Calculated properties

## Sc<sub>2</sub>TiO<sub>5</sub> in Cmc2<sub>1</sub>, scandium-site manganese (Mn<sub>Sc</sub>) (site 1 of 2), sublattice concentration 1/12
GGA-PBEsol results
net spin moment of the cell: 4 μB
largest spin moment on one atom: 3.238 μB